Simulation summary

Q: What does HSE06 with spin–orbit coupling give for hole carriers in orthorhombic Pb2Sb2O7 (space group Ima2)?
A: The absolute Seebeck coefficient S(T = 900 K) at doping level N = 1e+18 cm⁻³ is 817 μV/K, the absolute Seebeck coefficient S(T = 900 K) at doping level N = 1e+19 cm⁻³ is 619 μV/K, the absolute Seebeck coefficient S(T = 900 K) at doping level N = 1e+20 cm⁻³ is 420 μV/K and the absolute Seebeck coefficient S(T = 900 K) at doping level N = 1e+21 cm⁻³ is 221 μV/K.

Task: estimate the HSE06 with spin–orbit coupling result for electron transport in AuYBaTe2Se (space group Cmcm).
Answer: absolute Seebeck coefficient S(T = 900 K) at doping level N = 1e+18 cm⁻³ -593 μV/K, absolute Seebeck coefficient S(T = 900 K) at doping level N = 1e+19 cm⁻³ -398 μV/K, absolute Seebeck coefficient S(T = 900 K) at doping level N = 1e+20 cm⁻³ -211 μV/K and absolute Seebeck coefficient S(T = 900 K) at doping level N = 1e+21 cm⁻³ -75 μV/K

Q: What does r²SCAN with spin–orbit coupling give for holes in Ca3Te2Se (space group Immm)?
A: The absolute Seebeck coefficient S(T = 900 K) at doping level N = 1e+18 cm⁻³ is 584 μV/K, the absolute Seebeck coefficient S(T = 900 K) at doping level N = 1e+19 cm⁻³ is 388 μV/K, the absolute Seebeck coefficient S(T = 900 K) at doping level N = 1e+20 cm⁻³ is 209 μV/K and the absolute Seebeck coefficient S(T = 900 K) at doping level N = 1e+21 cm⁻³ is 79 μV/K.

Task: estimate the r²SCAN with spin–orbit coupling result for hole carriers in Cu2InAlTe4 (copper indium aluminum telluride) (space group I-4) (remark: The undoped crystal's own electrons and holes change the coefficient by 10 μV/K or more up to 10¹⁸ per cm³ at 900 K, and the second set's often at heavier doping and lower temperature too. Those values hang on the gap, and on giving electrons and holes the same relaxation time. r2SCAN usually makes a gap too narrow. HSE06 gives these bands a gap of 1.34 eV).
Answer: absolute Seebeck coefficient S(T = 900 K) at doping level N = 1e+18 cm⁻³ 420 μV/K, absolute Seebeck coefficient S(T = 900 K) at doping level N = 1e+19 cm⁻³ 433 μV/K, absolute Seebeck coefficient S(T = 900 K) at doping level N = 1e+20 cm⁻³ 247 μV/K and absolute Seebeck coefficient S(T = 900 K) at doping level N = 1e+21 cm⁻³ 107 μV/K

Task: estimate the r²SCAN with spin–orbit coupling result for hole carriers in Ag2GaAlTe4 (silver gallium aluminum telluride) (space group I-4).
Answer: absolute Seebeck coefficient S(T = 900 K) at doping level N = 1e+18 cm⁻³ 617 μV/K, absolute Seebeck coefficient S(T = 900 K) at doping level N = 1e+19 cm⁻³ 427 μV/K, absolute Seebeck coefficient S(T = 900 K) at doping level N = 1e+20 cm⁻³ 244 μV/K and absolute Seebeck coefficient S(T = 900 K) at doping level N = 1e+21 cm⁻³ 101 μV/K

Task: estimate the r²SCAN with spin–orbit coupling result for electron transport in HfCoP (hafnium cobalt phosphide) (space group Pnma) (remark: The undoped crystal's own electrons and holes change the coefficient by 10 μV/K or more up to 10²⁰ per cm³ at 300 K, up to 10²¹ at 600 K and up to 10²¹ at 900 K, and the second set's often at heavier doping and lower temperature too. Those values hang on the overlap, and on giving electrons and holes the same relaxation time. r2SCAN can close a real gap. HSE06 gives these bands no gap).
Answer: absolute Seebeck coefficient S(T = 900 K) at doping level N = 1e+18 cm⁻³ -39 μV/K, absolute Seebeck coefficient S(T = 900 K) at doping level N = 1e+19 cm⁻³ -39 μV/K, absolute Seebeck coefficient S(T = 900 K) at doping level N = 1e+20 cm⁻³ -44 μV/K and absolute Seebeck coefficient S(T = 900 K) at doping level N = 1e+21 cm⁻³ -69 μV/K

Q: What does HSE06 with spin–orbit coupling give for holes in Sr2ScNbO6 (space group P21/c)?
A: The absolute Seebeck coefficient S(T = 900 K) at doping level N = 1e+18 cm⁻³ is 882 μV/K, the absolute Seebeck coefficient S(T = 900 K) at doping level N = 1e+19 cm⁻³ is 683 μV/K, the absolute Seebeck coefficient S(T = 900 K) at doping level N = 1e+20 cm⁻³ is 485 μV/K and the absolute Seebeck coefficient S(T = 900 K) at doping level N = 1e+21 cm⁻³ is 286 μV/K.

Q: What does HSE06 with spin–orbit coupling give for hole carriers in KZn2BO3Cl2 (space group R32)?
A: The absolute Seebeck coefficient S(T = 900 K) at doping level N = 1e+18 cm⁻³ is 766 μV/K, the absolute Seebeck coefficient S(T = 900 K) at doping level N = 1e+19 cm⁻³ is 568 μV/K, the absolute Seebeck coefficient S(T = 900 K) at doping level N = 1e+20 cm⁻³ is 369 μV/K and the absolute Seebeck coefficient S(T = 900 K) at doping level N = 1e+21 cm⁻³ is 171 μV/K.